Relaxed structures from a DFT study of Fe on Si's site at the C core of the Lomer edge dislocation in SiC (F-43m)

They can include metastable forms and reference structures, such as a clean host or a free molecule. Learned potentials proposed many of the starting structures, and made any amorphous part.

The defect in the dipole's cell (C280FeSi279, net moment 2 μB), relaxed in r2SCAN:
560
Lattice="15.3561 -15.482 -1.5404 15.3562 15.482 1.5401 0 0 12.3218" pbc="T T T"
Si 15.294 -13.817 0.001
C 16.956 -12.724 0.001
C 13.898 -12.641 0.001
Si 15.747 -9.393 0.001
Si 18.826 -9.443 0.001
Si 12.743 -9.308 0.001
Si 9.733 -9.196 0.001
C 20.431 -8.356 0.001
C 14.281 -8.255 0.001
C 17.314 -8.303 0.001
C 8.19 -8.187 0.001
C 11.274 -8.198 0.001
Si 6.649 -5.158 0.001
Si 9.726 -5.157 0.001
Si 12.735 -5.067 0.001
Si 15.732 -4.986 0.001
Si 18.819 -4.951 0
Si 21.964 -4.886 0
Si 25.12 -4.886 0
C 8.187 -4.173 0.001
C 5.177 -4.056 0.001
C 11.197 -4.054 0.001
C 14.165 -3.903 0.001
C 17.215 -3.86 0.001
C 20.337 -3.796 0
C 26.747 -3.8 0
C 23.54 -3.701 0
Si 7.035 -1.036 0.001
Si 9.336 -1.036 0.001
Si 4.17 -0.676 0.001
Si 12.198 -0.675 0.001
Si 1.114 -0.581 0.002
Si 15.251 -0.581 0.001
Si 18.352 -0.517 0.002
Si 28.713 -0.513 0.004
Si 21.526 -0.38 -0.002
Si 25.508 -0.387 0.007
C 15.051 -14.905 1.54
Si 14.068 -11.554 1.544
Si 17.118 -11.631 1.541
C 18.757 -10.561 1.541
C 15.663 -10.486 1.541
Si 8.189 -7.177 1.542
Si 11.274 -7.18 1.543
Si 14.289 -7.19 1.542
Si 17.324 -7.192 1.541
Si 20.433 -7.207 1.541
Si 23.543 -7.212 1.541
C 6.641 -6.172 1.542
C 9.735 -6.171 1.542
C 12.779 -6.112 1.542
C 15.789 -6.078 1.542
C 18.866 -6.077 1.541
C 21.987 -6.041 1.541
Si 8.186 -3.171 1.541
Si 5.248 -3.014 1.541
Si 11.123 -3.012 1.541
Si 14.04 -2.819 1.541
Si 17.095 -2.759 1.541
Si 20.251 -2.674 1.541
Si 26.827 -2.68 1.541
Si 23.536 -2.55 1.541
C 6.769 -2.045 1.541
C 9.602 -2.045 1.541
C 3.925 -1.757 1.541
C 12.445 -1.755 1.541
C 15.465 -1.669 1.541
C 18.557 -1.614 1.541
C 28.517 -1.613 1.541
C 21.763 -1.489 1.541
C 25.306 -1.508 1.541
Si 6.228 1.436 1.541
Si 10.143 1.436 1.541
Si 3.037 1.598 1.541
Si 13.335 1.598 1.541
Si 16.433 1.662 1.541
Si 19.471 1.754 1.541
Si 27.606 1.778 1.541
Fe 24.953 1.976 1.542
Si 22.333 2.058 1.541
C 8.187 2.409 1.541
C 4.773 2.655 1.541
C 11.6 2.655 1.541
C 14.774 2.756 1.541
C 17.84 2.826 1.541
C 20.759 3.034 1.541
C 26.414 3.16 1.541
C 23.641 3.305 1.541
Si 6.621 5.943 1.541
Si 9.754 5.942 1.541
Si 12.908 6.037 1.541
Si 15.991 6.082 1.541
Si 19.003 6.159 1.541
Si 22.015 6.272 1.541
C 8.188 7.107 1.541
C 11.301 7.125 1.541
C 14.423 7.174 1.541
C 17.462 7.214 1.541
C 20.47 7.271 1.541
Si 18.997 10.411 1.541
Si 12.911 10.528 1.541
Si 15.999 10.492 1.541
C 14.514 11.62 1.541
C 17.566 11.576 1.541
C 12.69 -10.348 1.554
Si 15.306 -13.819 3.081
C 13.909 -12.65 3.08
C 16.962 -12.724 3.081
Si 15.746 -9.393 3.082
Si 18.825 -9.443 3.081
Si 12.743 -9.304 3.089
Si 9.731 -9.192 3.089
C 20.431 -8.356 3.081
C 14.281 -8.254 3.086
C 17.313 -8.303 3.082
C 8.188 -8.187 3.085
C 11.274 -8.196 3.087
Si 6.648 -5.158 3.082
Si 9.725 -5.156 3.082
Si 12.735 -5.067 3.082
Si 15.732 -4.986 3.082
Si 18.819 -4.951 3.082
Si 21.963 -4.886 3.082
Si 25.12 -4.886 3.082
C 8.186 -4.173 3.082
C 5.176 -4.056 3.081
C 11.196 -4.054 3.082
C 14.165 -3.902 3.082
C 17.215 -3.859 3.082
C 20.337 -3.796 3.082
C 26.747 -3.8 3.082
C 23.54 -3.701 3.082
Si 7.035 -1.036 3.081
Si 9.335 -1.035 3.081
Si 4.17 -0.676 3.081
Si 12.198 -0.675 3.081
Si 1.114 -0.581 3.081
Si 15.251 -0.581 3.081
Si 18.352 -0.516 3.08
Si 28.713 -0.513 3.078
Si 21.526 -0.38 3.085
Si 25.508 -0.387 3.075
C 5.891 0.378 3.081
C 10.479 0.379 3.081
C 2.789 0.515 3.081
C 13.579 0.516 3.081
C 16.667 0.576 3.081
C 19.761 0.667 3.082
C 27.296 0.676 3.077
C 22.713 1.033 3.096
C 24.276 0.995 3.096
Si 8.187 3.576 3.081
Si 4.903 3.761 3.081
Si 11.471 3.76 3.081
Si 14.615 3.849 3.081
Si 17.67 3.915 3.08
Si 20.629 4.092 3.077
Si 26.488 4.137 3.088
Si 23.579 4.282 3.083
C 6.595 4.781 3.081
C 9.78 4.781 3.081
C 12.976 4.919 3.081
C 16.076 4.989 3.081
C 19.069 5.101 3.079
C 22.035 5.259 3.075
C 25.082 5.295 3.091
Si 11.298 8.274 3.081
Si 14.409 8.286 3.081
Si 17.448 8.284 3.081
Si 20.463 8.295 3.08
C 9.743 9.441 3.081
C 12.866 9.402 3.081
C 15.946 9.397 3.081
C 18.956 9.363 3.081
Si 14.629 12.724 3.081
Si 17.686 12.661 3.081
C 16.26 13.812 3.081
C 15.062 -14.906 4.621
Si 14.07 -11.562 4.621
Si 17.119 -11.631 4.621
C 18.756 -10.561 4.621
C 15.661 -10.488 4.621
C 12.676 -10.37 4.622
Si 8.187 -7.176 4.624
Si 11.273 -7.177 4.625
Si 14.289 -7.188 4.624
Si 17.324 -7.192 4.622
Si 20.433 -7.207 4.622
Si 23.543 -7.212 4.622
C 6.639 -6.172 4.622
C 9.733 -6.169 4.623
C 12.779 -6.111 4.624
C 15.789 -6.077 4.623
C 18.866 -6.077 4.622
C 21.987 -6.041 4.622
Si 8.186 -3.17 4.621
Si 5.248 -3.013 4.621
Si 11.123 -3.012 4.621
Si 14.041 -2.818 4.621
Si 17.096 -2.758 4.622
Si 20.253 -2.673 4.624
Si 26.83 -2.675 4.622
Si 23.539 -2.547 4.623
C 6.769 -2.045 4.621
C 9.602 -2.044 4.621
C 3.926 -1.757 4.622
C 12.445 -1.755 4.621
C 15.465 -1.668 4.621
C 18.559 -1.612 4.621
C 28.521 -1.611 4.619
C 21.767 -1.491 4.624
C 25.313 -1.496 4.627
Si 6.23 1.436 4.622
Si 10.142 1.436 4.622
Si 3.041 1.598 4.622
Si 13.33 1.598 4.622
Si 16.421 1.661 4.621
Si 19.441 1.755 4.621
Si 27.639 1.761 4.619
Si 22.254 2.084 4.621
Si 24.833 2.086 4.594
C 8.186 2.409 4.622
C 4.775 2.655 4.622
C 11.598 2.655 4.622
C 14.767 2.756 4.622
C 17.82 2.827 4.622
C 20.704 3.046 4.621
C 26.384 3.056 4.614
C 23.546 3.317 4.619
Si 6.621 5.943 4.622
Si 9.754 5.942 4.622
Si 12.907 6.037 4.621
Si 15.99 6.082 4.621
Si 19.002 6.158 4.619
Si 22.013 6.271 4.619
C 8.187 7.107 4.622
C 11.301 7.125 4.622
C 14.422 7.174 4.621
C 17.461 7.214 4.62
C 20.469 7.27 4.619
Si 18.997 10.41 4.621
Si 12.911 10.528 4.622
Si 15.999 10.492 4.621
C 14.514 11.62 4.621
C 17.565 11.575 4.621
Si 15.31 -13.82 6.162
C 13.913 -12.651 6.162
C 16.964 -12.725 6.162
Si 15.744 -9.395 6.162
Si 18.825 -9.444 6.162
Si 12.736 -9.315 6.162
Si 9.729 -9.204 6.162
C 20.43 -8.356 6.162
C 14.275 -8.26 6.162
C 17.311 -8.304 6.162
C 8.187 -8.191 6.162
C 11.269 -8.202 6.162
Si 6.647 -5.157 6.162
Si 9.725 -5.154 6.162
Si 12.735 -5.064 6.162
Si 15.733 -4.984 6.162
Si 18.82 -4.95 6.163
Si 21.965 -4.885 6.163
Si 25.121 -4.886 6.162
C 8.185 -4.171 6.162
C 5.176 -4.055 6.162
C 11.196 -4.053 6.162
C 14.165 -3.901 6.162
C 17.216 -3.858 6.162
C 20.338 -3.795 6.163
C 26.748 -3.797 6.163
C 23.542 -3.7 6.163
Si 7.036 -1.036 6.162
Si 9.336 -1.036 6.162
Si 4.173 -0.676 6.162
Si 12.198 -0.675 6.162
Si 1.121 -0.582 6.162
Si 15.252 -0.581 6.162
Si 18.357 -0.517 6.162
Si 28.728 -0.515 6.161
Si 21.551 -0.37 6.16
Si 25.536 -0.37 6.159
C 5.893 0.378 6.162
C 10.479 0.379 6.162
C 2.794 0.515 6.162
C 13.578 0.516 6.162
C 16.667 0.576 6.162
C 19.765 0.67 6.162
C 27.321 0.673 6.16
C 22.733 1.062 6.16
C 24.359 1.062 6.156
Si 8.186 3.576 6.162
Si 4.904 3.761 6.162
Si 11.47 3.76 6.162
Si 14.612 3.849 6.162
Si 17.662 3.916 6.162
Si 20.613 4.098 6.161
Si 26.477 4.103 6.16
Si 23.548 4.284 6.161
C 6.594 4.781 6.162
C 9.779 4.781 6.162
C 12.974 4.919 6.162
C 16.071 4.99 6.162
C 19.058 5.106 6.162
C 22.018 5.266 6.161
C 25.074 5.273 6.162
Si 11.297 8.274 6.162
Si 14.409 8.286 6.162
Si 17.447 8.284 6.161
Si 20.462 8.294 6.161
C 9.743 9.441 6.162
C 12.866 9.402 6.162
C 15.945 9.398 6.161
C 18.956 9.362 6.161
Si 14.631 12.724 6.16
Si 17.687 12.661 6.161
C 16.262 13.812 6.161
C 15.062 -14.906 7.703
Si 14.07 -11.562 7.702
Si 17.119 -11.631 7.702
C 18.756 -10.561 7.702
C 15.661 -10.488 7.702
C 12.676 -10.37 7.701
Si 8.187 -7.176 7.7
Si 11.273 -7.177 7.699
Si 14.289 -7.188 7.699
Si 17.324 -7.192 7.702
Si 20.433 -7.207 7.702
Si 23.543 -7.213 7.702
C 6.64 -6.171 7.701
C 9.734 -6.169 7.701
C 12.779 -6.111 7.7
C 15.789 -6.077 7.7
C 18.866 -6.077 7.702
C 21.987 -6.041 7.702
Si 8.186 -3.17 7.702
Si 5.249 -3.014 7.702
Si 11.124 -3.012 7.702
Si 14.041 -2.818 7.702
Si 17.097 -2.757 7.702
Si 20.256 -2.669 7.702
Si 26.83 -2.671 7.702
Si 23.543 -2.543 7.702
C 6.769 -2.045 7.702
C 9.602 -2.045 7.702
C 3.927 -1.757 7.702
C 12.446 -1.755 7.702
C 15.466 -1.668 7.702
C 18.561 -1.612 7.702
C 28.525 -1.612 7.702
C 21.772 -1.483 7.702
C 25.314 -1.484 7.702
Si 6.231 1.436 7.702
Si 10.142 1.436 7.702
Si 3.043 1.598 7.702
Si 13.33 1.598 7.702
Si 16.421 1.661 7.702
Si 19.442 1.756 7.702
Si 27.646 1.759 7.702
Si 22.259 2.083 7.702
Si 24.836 2.086 7.702
C 8.186 2.409 7.702
C 4.776 2.655 7.702
C 11.597 2.655 7.702
C 14.766 2.756 7.702
C 17.819 2.828 7.702
C 20.705 3.045 7.702
C 26.387 3.051 7.702
C 23.547 3.32 7.702
Si 6.62 5.942 7.702
Si 9.753 5.942 7.702
Si 12.906 6.037 7.702
Si 15.987 6.083 7.702
Si 18.997 6.161 7.702
Si 22.006 6.273 7.702
C 8.187 7.106 7.702
C 11.3 7.125 7.702
C 14.42 7.174 7.702
C 17.458 7.216 7.702
C 20.464 7.273 7.702
Si 18.997 10.41 7.702
Si 12.911 10.529 7.703
Si 15.999 10.492 7.702
C 14.515 11.621 7.701
C 17.566 11.575 7.702
Si 15.306 -13.819 9.243
C 13.909 -12.65 9.244
C 16.962 -12.725 9.243
Si 15.746 -9.393 9.241
Si 18.825 -9.443 9.242
Si 12.743 -9.304 9.235
Si 9.731 -9.192 9.235
C 20.431 -8.356 9.242
C 14.281 -8.254 9.237
C 17.313 -8.304 9.242
C 8.188 -8.187 9.239
C 11.274 -8.196 9.237
Si 6.648 -5.158 9.242
Si 9.726 -5.156 9.242
Si 12.735 -5.067 9.242
Si 15.732 -4.986 9.242
Si 18.819 -4.951 9.241
Si 21.965 -4.885 9.241
Si 25.121 -4.885 9.242
C 8.187 -4.172 9.242
C 5.177 -4.056 9.242
C 11.197 -4.054 9.242
C 14.165 -3.902 9.242
C 17.216 -3.859 9.242
C 20.338 -3.796 9.241
C 26.748 -3.797 9.241
C 23.542 -3.7 9.241
Si 7.036 -1.036 9.243
Si 9.336 -1.036 9.243
Si 4.173 -0.676 9.242
Si 12.199 -0.675 9.242
Si 1.121 -0.582 9.243
Si 15.252 -0.582 9.242
Si 18.357 -0.517 9.243
Si 28.728 -0.515 9.243
Si 21.551 -0.37 9.244
Si 25.536 -0.37 9.245
C 5.893 0.378 9.242
C 10.479 0.378 9.242
C 2.794 0.515 9.242
C 13.578 0.516 9.242
C 16.667 0.576 9.242
C 19.765 0.671 9.243
C 27.321 0.673 9.244
C 22.733 1.062 9.244
C 24.359 1.062 9.249
Si 8.186 3.576 9.242
Si 4.904 3.761 9.242
Si 11.47 3.76 9.242
Si 14.612 3.849 9.242
Si 17.662 3.916 9.242
Si 20.613 4.098 9.243
Si 26.477 4.103 9.244
Si 23.548 4.284 9.243
C 6.594 4.781 9.242
C 9.779 4.78 9.242
C 12.974 4.919 9.242
C 16.071 4.99 9.242
C 19.058 5.106 9.242
C 22.018 5.266 9.243
C 25.074 5.273 9.242
Si 11.298 8.274 9.242
Si 14.409 8.286 9.243
Si 17.447 8.284 9.243
Si 20.462 8.294 9.243
C 9.743 9.441 9.242
C 12.866 9.402 9.242
C 15.945 9.398 9.243
C 18.956 9.362 9.243
Si 14.633 12.723 9.242
Si 17.688 12.661 9.242
C 16.264 13.812 9.242
C 15.052 -14.905 10.784
Si 14.068 -11.554 10.779
Si 17.118 -11.631 10.783
C 18.757 -10.561 10.783
C 15.663 -10.486 10.782
C 12.69 -10.348 10.77
Si 8.189 -7.177 10.782
Si 11.274 -7.18 10.781
Si 14.289 -7.19 10.781
Si 17.324 -7.192 10.782
Si 20.434 -7.207 10.782
Si 23.543 -7.212 10.782
C 6.641 -6.172 10.782
C 9.735 -6.171 10.782
C 12.779 -6.112 10.782
C 15.789 -6.078 10.782
C 18.867 -6.077 10.782
C 21.987 -6.041 10.782
Si 8.186 -3.171 10.783
Si 5.248 -3.014 10.783
Si 11.124 -3.012 10.783
Si 14.041 -2.819 10.783
Si 17.096 -2.758 10.782
Si 20.253 -2.673 10.78
Si 26.83 -2.675 10.781
Si 23.54 -2.547 10.781
C 6.769 -2.046 10.783
C 9.602 -2.045 10.783
C 3.926 -1.757 10.783
C 12.445 -1.755 10.783
C 15.465 -1.668 10.783
C 18.559 -1.613 10.783
C 28.521 -1.611 10.785
C 21.767 -1.491 10.78
C 25.313 -1.496 10.777
Si 6.23 1.436 10.783
Si 10.142 1.436 10.783
Si 3.041 1.598 10.783
Si 13.33 1.598 10.783
Si 16.421 1.661 10.783
Si 19.442 1.755 10.783
Si 27.639 1.761 10.785
Si 22.254 2.084 10.783
Si 24.833 2.086 10.81
C 8.186 2.409 10.783
C 4.775 2.655 10.783
C 11.598 2.655 10.783
C 14.767 2.756 10.782
C 17.82 2.827 10.782
C 20.704 3.046 10.783
C 26.384 3.056 10.79
C 23.546 3.317 10.785
Si 6.621 5.942 10.783
Si 9.754 5.942 10.783
Si 12.907 6.037 10.783
Si 15.99 6.082 10.783
Si 19.002 6.159 10.785
Si 22.013 6.271 10.785
C 8.187 7.106 10.783
C 11.301 7.125 10.783
C 14.422 7.174 10.783
C 17.461 7.214 10.784
C 20.469 7.27 10.785
Si 18.997 10.411 10.783
Si 12.912 10.529 10.782
Si 16 10.492 10.783
C 14.515 11.621 10.783
C 17.566 11.576 10.783
C 5.891 0.378 12.323
C 10.479 0.378 12.323
C 2.79 0.515 12.323
C 13.579 0.516 12.323
C 16.667 0.576 12.323
C 19.761 0.666 12.322
C 27.296 0.676 12.326
C 22.714 1.033 12.308
C 24.277 0.996 12.309
Si 8.187 3.575 12.323
Si 4.903 3.761 12.323
Si 11.471 3.76 12.323
Si 14.616 3.849 12.323
Si 17.67 3.915 12.324
Si 20.629 4.093 12.327
Si 26.488 4.137 12.316
Si 23.579 4.282 12.321
C 6.595 4.781 12.323
C 9.78 4.78 12.323
C 12.976 4.919 12.323
C 16.077 4.989 12.323
C 19.069 5.101 12.325
C 22.035 5.259 12.329
C 25.082 5.295 12.313
Si 11.298 8.274 12.323
Si 14.409 8.286 12.323
Si 17.448 8.284 12.323
Si 20.463 8.295 12.324
C 9.743 9.441 12.322
C 12.866 9.402 12.322
C 15.946 9.398 12.323
C 18.956 9.363 12.323
Si 14.631 12.724 12.324
Si 17.687 12.661 12.323
C 16.262 13.812 12.323
